First-principles data

Bi2Sb2SeTe5 in Cm, sheet, 2 layers by optB86b-vdW → computed VBM–CBM gap 0.37 eV
Hg2AsI in R3m by PET-MAD-S 1.6 (machine-learned potential) → volume per atom 34.3 Å3/atom
CoNiSi4 in P4/mmm, (101) surface, 6.2 Å film by GGA-PBE (remark: doubtful) → electronic density of states near the Fermi level (within about 0.2 eV) 0.225 states/eV per atom
titanium chromium nitride Ti3CrN4 in P4/mmm, neutral chromium monovacancy, 32-atom cell, from the pure elements by PET-OMat-S (machine-learned potential) → formation enthalpy 0.12 eV
titanium silicide TiSi in Cmmm, (010) slab, 4.2 Å film by WC (remark: doubtful: it includes the strain energy of another functional's geometry) → specific surface energy 1.23 J m⁻²
ordered Hf0.5Ti0.5Si2 in P21/m, neutral hafnium monovacancy, 24-atom cell, from the pure elements by WC (remark: doubtful: it includes the strain energy of another functional's geometry) → formation enthalpy 3.31 eV
cesium iodide CsI3 in Pnma, (010) slab, 17.0 Å film by SCAN → EA 3.78 eV
cadmium oxide CdO in P42/mnm, (001) slab, 5.4 Å film by GGA-PBEsol → EA 5.08 eV